First-principles data

When Pb substituting for Cd (site 1 of 3) in Cd4S3Se (Pmn21) (1 in 16) is calculated with r2SCAN meta-GGA, the energy of substitution is 0.87 eV. We ran HSE06 hybrid DFT on a Zn_Cd center in CsAgCdTe2 (#119) (1 of 5 replaced) (remark: doubtful: it includes the strain energy of another functional's geometry) and found that its energy of substitution is 0.11 eV. We ran DFT (PBEsol) on ScNbSi (#139) and found that its density of states N(E) averaged over approximately E_F ± 0.2 eV is 1.075 states/eV per atom, its second-order elastic constant C11 is 142.8 GPa, its second-order elastic constant C12 is 156.3 GPa, its second-order elastic constant C13 is 65.88 GPa, its second-order elastic constant C33 is 252.3 GPa and its second-order elastic constant C44 is 67.96 GPa. When the (100) surface of Zr2AuGe2 (P4/mbm) (13.6 Å film) is calculated with HSE06 hybrid DFT, the density of states N(E) averaged over approximately E_F ± 0.2 eV is 0.420 states/eV per atom.